Simulation summary

1. Si3Ge(210) (P-4m2) [diamond structure (310)] contacted by PdCoO2(0001) (R-3m): r²SCAN+rVV10 with HSE06 band edges (remark: this method failed a lab check: a barrier's change between two metals on one substrate) n-type SBH 0.45 eV, p-type SBH 0.37 eV
2. LaZn(100) (Pm-3m)/Cs2S(100) (Pnma) junction: r²SCAN+rVV10 minimum atom–atom distance between film and substrate 2.29 angstrom, interfacial dipole shift 3.01 eV
3. interface of In0.0625Al0.9375As with In0.5625Ga0.4375As0.625P0.375, pseudomorphic on In0.0625Al0.9375As(001): HSE06 with spin–orbit coupling E_c(second layer) - E_c(first layer) -0.439 eV, E_v(first layer) - E_v(second layer) -0.464 eV, theoretical band gap of the first layer 1.973 eV, theoretical band gap of the second layer 1.071 eV
4. MoSi2(001) (I4/mmm)/LaTe(100) (Fm-3m) junction: r²SCAN+rVV10 separation work 2.08 J m⁻², minimum atom–atom distance between film and substrate 3.19 angstrom, contact potential difference (CPD) 1.76 eV
5. TiAl(101) (P4/mmm)/La2Hf2O7(110) (Fd-3m) junction: r²SCAN+rVV10 minimum atom–atom distance between film and substrate 1.89 angstrom, interfacial dipole shift 1.71 eV
6. TiSb2(110) (I4/mcm)/MoB2(01-12) (R-3m) junction: r²SCAN+rVV10 separation work 2.69 J m⁻², minimum atom–atom distance between film and substrate 2.23 angstrom, contact potential difference (CPD) 0.55 eV
7. Ni(001)/TiSi(210) interface: r²SCAN+rVV10 equilibrium interfacial distance d_0 1.47 angstrom
8. WB(001) (I4_1/amd)/MgPd(100) (Pm-3m) junction: r²SCAN+rVV10 separation work 3.83 J m⁻², minimum atom–atom distance between film and substrate 2.29 angstrom, contact potential difference (CPD) 0.07 eV
9. ErH2 deposited on AlAs(110): r²SCAN with HSE06 band edges (remark: this method failed its lab check; 4f levels left out) n-type SBH 0.66 eV, p-type SBH 1.33 eV
10. CaCN2(01-12) (R-3m)/Bi2O2Se(101) (I4/mmm) junction: r²SCAN+rVV10 separation work 0.46 J m⁻², minimum atom–atom distance between film and substrate 2.52 angstrom, interfacial dipole shift 0.01 eV
11. crystalline HfYC2 on amorphous ZrO2: r²SCAN with HSE06 band edges (remark: a learned potential made the glass; doubtful) p-type SBH 4.411 eV
12. Th3P4(100) (I-43d) contacted by HfN(100) (Fm-3m): r²SCAN+rVV10 with HSE06 band edges (remark: this method failed a lab check: a barrier's change between two metals on one substrate) n-type SBH -0.24 eV, p-type SBH 0.78 eV
13. film of a-Si0.6La0.4O1.8 on Si: DFT (r2SCAN) (remark: a learned potential made the glass; this method failed its lab check) insulator density 4.076 g/cc, electronic dielectric constant of the gate insulator 2.962
14. film of As2Se3(010) (P2_1/c) on NdPdBi(110) (F-43m): r²SCAN+rVV10 with HSE06 band edges (remark: 4f levels left out) E_v(film) - E_v(substrate) -1.14 eV, E_c(film) - E_c(substrate) 0.61 eV
15. Ba0.5Ca0.5SnO3/PbZrO3 on Ba0.5Ca0.5SnO3(001): a dielectric-dependent hybrid with spin–orbit coupling (remark: this method failed a lab check: barrier for electrons) E_c(second layer) - E_c(first layer) 0.911 eV
16. interface of Zn0.125Cd0.8125Mg0.0625Te with Hg0.375Mg0.625Te, pseudomorphic on CdTe(110): HSE06 with spin–orbit coupling E_c(second layer) - E_c(first layer) -0.076 eV, E_v(first layer) - E_v(second layer) 0.155 eV, theoretical band gap of the first layer 1.331 eV, theoretical band gap of the second layer 1.409 eV
17. Ag(111)/PtSi(011) interface: r²SCAN+rVV10 ideal work of separation (W_sep) 2.12 J m⁻², metal–substrate work of adhesion W_a (not exceeding 2σ_metal) 2.12 J m⁻², contact angle (CA) 45 degrees, equilibrium interfacial distance d_0 1.92 angstrom
18. film of Sc2O2S(0001) (P6_3/mmc) on GeTe(100) (Fm-3m): r²SCAN+rVV10 with HSE06 band edges E_v(film) - E_v(substrate) -1.59 eV, E_c(film) - E_c(substrate) 1.38 eV
19. C in place of Si at the interface of SiO2 on Si(111), graded model, 1.95×10¹⁴ per cm²: DFT (r2SCAN) (remark: energies inside the oxide are probably several eV too high; an idealized interface; this method failed its lab check) relative energy E_rel on an interior Si lattice site (main interface site taken as zero) 0.39 eV, energy for Si-site substitution in the sixth atomic plane of Si with respect to the main interfacial site 0.37 eV, energy change on moving the impurity from the main interface site to a substitutional site in the third atomic layer of Si 0.01 eV, site energy w.r.t. the main interface site (substitutional, 1st Si atomic layer) 2.06 eV, energy difference ΔE (substitutional site in the 2nd Si atomic plane minus main interfacial site) 0.00 eV, dopant energy on the Si sublattice deep inside SiO2, relative to the primary interface site 4.70 eV
20. WB2(10-12) (P6_3/mmc)/MgO(100) (Fm-3m) junction: r²SCAN+rVV10 (remark: this method failed a lab check: work of separation) separation work 1.27 J m⁻²
21. interface between crystalline Mo3WC4 and a-HfO2, interfacial oxygen 7 nm⁻²: r²SCAN with HSE06 band edges (remark: a learned potential made the glass; doubtful) p-type SBH 3.46 eV
22. film of Ga2AsP(112) (P-4m2) [zincblende (110)] on AlInP2(100) (P-4m2) [zincblende (110)], coincidence cell 4: r²SCAN+rVV10 with HSE06 band edges (remark: not checked against measurements) E_v(film) - E_v(substrate) 0.51 eV, E_c(film) - E_c(substrate) 0.08 eV
23. HfZrO4(102) (P2_1) [ferroelectric hafnia (210)] contacted by WN(0001) (P-6m2): r²SCAN+rVV10 with HSE06 band edges (remark: this method failed a lab check: a barrier's change between two metals on one substrate) n-type SBH 1.91 eV, p-type SBH 3.81 eV
24. NiAl(110)/LiYF4(112) interface: r²SCAN+rVV10 with HSE06 band edges n-type SBH 3.87 eV